We ran PBEsol + Boltzmann transport with a constant relaxation time on MgCu2-type Al2Lu (DFT-r2SCAN optimised crystal structure) (remark: the same calculation in r2SCAN missed its lab check on Hall coefficients for a constant mean free path) and found that its ordinary weak-field Hall coefficient at 295 K (negative if electron-like) is 3.53 ×10⁻¹⁰ m³/C.

We ran HSE06 + Boltzmann transport with a constant mean free path on Au4In6Rb (P-6m2) (DFT-r2SCAN optimised crystal structure) (remark: the same calculation in r2SCAN missed its lab check) and found that its ordinary weak-field Hall coefficient at 295 K (negative if electron-like) (field along a) is 1.75 ×10⁻¹⁰ m³/C, its ordinary weak-field Hall coefficient at 295 K (negative if electron-like) (field along c) is 8.30 ×10⁻¹⁰ m³/C and its ordinary weak-field Hall coefficient at 295 K (negative if electron-like) (averaged over directions) is 3.93 ×10⁻¹⁰ m³/C.

We ran HSE06 + Boltzmann transport with a constant mean free path on La2PbPd2 (P4/mbm) (DFT-r2SCAN optimised crystal structure) (remark: the same calculation in r2SCAN missed its lab check; the mean Hall coefficient's sign depends on the scattering that is assumed) and found that its ordinary weak-field Hall coefficient at 295 K (negative if electron-like) (field along a) is 0.601 ×10⁻¹⁰ m³/C, its ordinary weak-field Hall coefficient at 295 K (negative if electron-like) (field along c) is -1.41 ×10⁻¹⁰ m³/C and its ordinary weak-field Hall coefficient at 295 K (negative if electron-like) (averaged over directions) is -0.068 ×10⁻¹⁰ m³/C.

When Cu3Au-type Ir3Nb (DFT-r2SCAN optimised crystal structure) is calculated with r²SCAN with spin–orbit coupling + Boltzmann transport with a constant relaxation time (remark: the same calculation in r2SCAN missed its lab check on Hall coefficients for a constant mean free path), the ordinary weak-field Hall coefficient at 295 K (negative if electron-like) is 3.28 ×10⁻¹⁰ m³/C.

We ran LAK + Boltzmann transport with a constant relaxation time on Li2Sr3 (P42/mnm) (r2SCAN structure) (remark: the same calculation in r2SCAN missed its lab check on Hall coefficients for a constant mean free path; the structure isn't fully relaxed; the mean Hall coefficient's sign depends on the scattering that is assumed) and found that its ordinary weak-field Hall coefficient at 295 K (negative if electron-like) (field along a) is 5.02 ×10⁻¹⁰ m³/C, its ordinary weak-field Hall coefficient at 295 K (negative if electron-like) (field along c) is -11.8 ×10⁻¹⁰ m³/C and its ordinary weak-field Hall coefficient at 295 K (negative if electron-like) (averaged over directions) is -0.599 ×10⁻¹⁰ m³/C.

When MgCu2-type BaPd2 (DFT-r2SCAN optimised crystal structure) is calculated with LAK + Boltzmann transport with a constant relaxation time (remark: the same calculation in r2SCAN missed its lab check on Hall coefficients for a constant mean free path; the mean Hall coefficient's sign depends on the scattering that is assumed), the ordinary weak-field Hall coefficient at 295 K (negative if electron-like) is 18.8 ×10⁻¹⁰ m³/C.

When Ba2Mg3Si4 (C2/m) (r²SCAN meta-GGA geometry, axes labelled c, a, b from longest to shortest) is calculated with r²SCAN with spin–orbit coupling + Boltzmann transport with a constant mean free path (remark: the same calculation in r2SCAN missed its lab check; a component's sign depends on the scattering that is assumed), the ordinary weak-field Hall coefficient at 295 K (negative if electron-like) (averaged over directions) is 3.68 ×10⁻¹⁰ m³/C.

We ran PBEsol + Boltzmann transport with a constant relaxation time on LaGaBi2 (P6/mmm) (r2SCAN structure) (remark: the same calculation in r2SCAN missed its lab check on Hall coefficients for a constant mean free path; without dispersion, so weakly bound layers or chains may lie too far apart; a component's sign depends on the scattering that is assumed; so anisotropic that a polycrystal's value can lie far from the mean) and found that its ordinary weak-field Hall coefficient at 295 K (negative if electron-like) (field along a) is -10.1 ×10⁻¹⁰ m³/C, its ordinary weak-field Hall coefficient at 295 K (negative if electron-like) (field along c) is 21.0 ×10⁻¹⁰ m³/C and its ordinary weak-field Hall coefficient at 295 K (negative if electron-like) (averaged over directions) is 0.268 ×10⁻¹⁰ m³/C.